Simulation summary

Ca3Al3NbSi2O14 [P321] by r2SCAN -> electron density-of-states effective mass 7.3 m_e, electron effective density of states (Nc) at 300 K 5e+20 per cm³, ΔE to next CB 0.01 eV, hole effective mass m<sub>p</sub>* 5.3 m_e, density-of-states mass m<sub>d</sub>* for holes 8.4 m_e, N<sub>v</sub> at 300 K 6.1e+20 per cm³